DFT (r2SCAN) predicts that orthorhombic Fe3RhPd2 [Cmmm] has an electrons per atom (filled shells, Fe 3d) of 6.5, a band centre from the Fermi level (filled shells, Fe 3d) of -3.41 eV, an electrons per atom (filled shells, Rh 4d) of 8.4, a band centre from the Fermi level (filled shells, Rh 4d) of -2.69 eV, an electrons per atom (filled shells, Pd 4d) of 9.3 and a band centre from the Fermi level (filled shells, Pd 4d) of -3.58 eV. DFT (r2SCAN) predicts that trigonal Zr3N2 [P-3m1] has an electrons per atom (filled shells, Zr 4d) of 2.6, a band centre from the Fermi level (filled shells, Zr 4d) of -2.72 eV, an electrons per atom (filled shells, N 2p) of 4.1 and a band centre from the Fermi level (filled shells, N 2p) of -5.03 eV. r2SCAN+rVV10 gives Rb2Ag2GeSe4 [Fddd] an electrons per atom (filled shells, Ge 4p) of 2.3, an electrons per atom (filled shells, Se 4p) of 4.8 and a band centre from the valence band top (filled shells, Se 4p) of -1.93 eV. r2SCAN+rVV10 gives trigonal ordered Rb0.5K0.5Hg0.5Zn0.5As [P3m1] an electrons per atom (filled shells, Zn 3d) of 10, a band centre from the Fermi level (filled shells, Zn 3d) of -7.61 eV, an electrons per atom (filled shells, As 4s) of 1.8, a band centre from the Fermi level (filled shells, As 4s) of -10.83 eV, an electrons per atom (filled shells, As 4p) of 4.6 and a band centre from the Fermi level (filled shells, As 4p) of -2.43 eV. DFT (r2SCAN) gives tetragonal Pd15CuIn4 [P4/mmm] an electrons per atom (filled shells, In 5p) of 1.9 and a band centre from the Fermi level (filled shells, In 5p) of -3.65 eV. r2SCAN+rVV10 predicts that triclinic InSe3 [P1] has an electrons per atom (filled shells, In 5s) of 1.1, a band centre from the valence band top (filled shells, In 5s) of -6.16 eV, an electrons per atom (filled shells, In 5p) of 1.6, an electrons per atom (filled shells, Se 4p) of 4.3 and a band centre from the valence band top (filled shells, Se 4p) of -2.92 eV. DFT (r2SCAN) predicts that Cu2Au4Ga [I4/mmm] has an electrons per atom (filled shells, Cu 3d) of 9.8, a band centre from the Fermi level (filled shells, Cu 3d) of -2.66 eV, an electrons per atom (filled shells, Au 5d) of 9.7, a band centre from the Fermi level (filled shells, Au 5d) of -4.81 eV, an electrons per atom (filled shells, Ga 4s) of 1.3 and a band centre from the Fermi level (filled shells, Ga 4s) of -7.52 eV. r2SCAN+rVV10 gives triclinic C24H24FeN6O2Se2 [P-1] an electrons per atom (filled shells, N 2p) of 3.4, a band centre from the valence band top (filled shells, N 2p) of -5.83 eV, an electrons per atom (filled shells, H 1s) of 0.6, a band centre from the valence band top (filled shells, H 1s) of -7.49 eV, an electrons per atom (filled shells, Fe 3d) of 6.2 and a band centre from the valence band top (filled shells, Fe 3d) of -3.12 eV.